First-principles data

When AlH3 on the Al/Cu-terminated (101) facet of the θ phase of CuAl2 is calculated with detailed balance with unit sticking on r²SCAN+rVV10//rev-vdW-DF2 (remark: the same calculation in rev-vdW-DF2 missed its lab check on binding energies), the log10 of the desorption rate constant in s⁻¹ at 200 °C is -2.1, the log10 of the desorption rate constant in s⁻¹ at 300 °C is 1.1 and the log10 of the desorption rate constant in s⁻¹ at 400 °C is 3.3.
We ran HSE06 on r²SCAN+rVV10 geometries on rock salt-type GaN:Li,P (12.5% Li, 12.5% P, relative to all cations) (fully relaxed Ga36Li6P6N48 supercell, one special quasi-random structure) (remark: the same calculation in r2SCAN+rVV10 missed its lab check) and found that its relative energy (wurtzite phase = 0) is 653.1 meV per formula unit.
When a surface N atom (bonded to 3 Ga, and to Al of the adsorbate; level with the adsorbate-free surface's top heavy atom; one of 2 alike) beside intact adsorbed AlCl3 on bare GaN(10-10) (coverage 1.01 per nm²) is calculated with r²SCAN+rVV10 (remark: at best metastable, as a reacted form is lower), the smallest bonded N–Ga distance is 1.87 Å, the longest N–Ga bond length is 1.98 Å and the N–Al bond length to the adsorbate is 2.02 Å.
We ran r2SCAN on Sb on W's site in W2C (space group P-31m) and found that its QTAIM atomic charge q(Sb) is 0.58 e, its atomic magnetic moment of antimony is 0 μ_B, its defect relaxation volume is 6.1 Å^3, its closest Sb-C contact is 2.26 Å and its closest Sb-W contact is 2.84 Å.
We ran r²SCAN+rVV10 on a substitutional Ga impurity at the Al site (GaAl) in ordered AlSb0.5As0.5 (space group P-4m2) (alloy with ordered site occupancies) and found that its Q_Bader(Ga), q = 0 is 0.59 e.
We ran HSE06 + transition-state theory with a kT/h prefactor on a regular O atom near the interface of SiO2 on Si0.5Ge0.5(001) strained to Si (0.3 Å into the Si0.5Ge0.5 from interface 1, total charge +1, reaction: H in a bond of the channel → H on the interface's O) (remark: one path at one site in one model; more than one step, with one saddle converged; not checked against measurements) and found that its log10 of the forward rate constant (s⁻¹) from the ZPE-corrected barrier at 125 °C is -6.7, its log10 of the forward rate constant (s⁻¹) from the ZPE-corrected barrier at 400 °C is 1.5, its log10 of the ZPE-corrected reverse rate constant in s⁻¹ at 125 °C is -3.4 and its log10 of the ZPE-corrected reverse rate constant in s⁻¹ at 400 °C is 3.5.
When Ga on C's site in TaC (space group Fm-3m) is calculated with r2SCAN (remark: not checked against measurements), the dissolution energy of Ga with bulk Ga and diamond as reference states is 4.65 eV.
We ran PBEsol on the band of the symmetric N-H stretch of hydrogen-bonded NH2 bonded to Ru and Si (one mode per cell) at the reacting site after the step Ru(chd)(CO)3 → Ru(chd)(CO)2* + CO (chd = 1,3-cyclohexadiene) on β-Si3N4(0001) with 6.0 NH2 and 6.0 NH per nm² (1.5 nm² cell) (remark: such values missed their lab check in r2SCAN+rVV10; the product may have lower forms) and found that its ν̃_harm is 3227 cm^-1.
We ran r²SCAN on r²SCAN+rVV10 geometries on a C atom (in a molecule with no bond to the surface; bonded to 2 O and C) of intact adsorbed CF3COOH on α-cristobalite SiO2 (101) with a trimethylsiloxy grafting density of 2.4 nm⁻² and a surface OH density of 2.4 nm⁻² (coverage 0.61 × 10¹⁴ cm⁻²) (remark: one of several forms of this termination; at best metastable, as a reacted form is lower) and found that its ground-state q_Bader(C) is 1.76 e.
When InAlP2 (P-4m2) with 6.25% of the P sites occupied by Te (1.4×10²¹ cm⁻³) (non-SOC calculation, ordered alloy host at its undoped r2SCAN lattice constants, periodic neutral impurity array) is calculated with TASK on r²SCAN geometries (remark: not checked against measurements), the band velocity at EF normalised to the undoped value after correction for band folding by the dopant array is 0.99, the Fermi-surface spectral weight of the unfolded band is 94 %, the projection of the band onto Te atoms at the Fermi surface is 3.6 % and the Fermi-surface band character from the original atom on the dopant site, before substitution is 2.4 %.
When C on O's site next to interstitial H in beta-Ga2O3 (space group C2/m) (on the O site with 3 Ga neighbours at a mean 1.91 Å, net spin 1 μB at charge +2 and 0 μB at charge +1, in a metastable form at charge +1) is calculated with DD-r²SCAN (remark: it has rearranged away from the named sites; one charge is never the lowest (negative U); the host also self-traps holes; such values missed their lab check), the vertical emission energy for radiative hole capture at charge state +1 is 1.12 eV and the vertical photoionisation energy for hole release from charge state +2 is 4.89 eV.
We ran HSE06 on r²SCAN geometries on an O atom (bonded to 2 In and 2 Zn; 3.25 Å from the defect) at an O vacancy (charge 0; the missing O was bonded to 2 Ga and 1 Zn; nearest metals Ga at 1.6 Å, Ga at 1.7 Å, Zn at 2.7 Å, Ga at 3.4 Å and Zn at 3.5 Å) in amorphous mixed oxide of indium, gallium and zinc in the atomic proportions 2:3:1 (remark: such values missed their lab check; a learned potential made the glass) and found that its C_Q(¹⁷O) is -2.64 MHz.